{"compound": "Sc₂Ru₃Ga intermetallic", "space_group": "Cmmm, orthorhombic", "system": "at the lattice parameters of Sc₂Ru₃Sn", "method": "DFT-r2SCAN", "average nearest-neighbor distance [Å]": 2.713, "mean Ga-site bond distance (CN = 8) [Å]": 2.726}
{"compound": "potassium thallium selenide (KTlSe₃)", "space_group": "Cmc2₁, orthorhombic", "method": "DFT (LDA)", "average volume per atom [A^3/atom]": 26.9}
{"compound": "Ti₃Ga₅ intermetallic", "space_group": "Pmmm, orthorhombic", "method": "MACE-MPA-0 (machine-learned potential)", "average volume per atom [A^3/atom]": 15.8}
{"compound": "Ga2BNP2", "space_group": "Cm", "method": "DFT-r2SCAN", "average volume per atom [A^3/atom]": 14.2}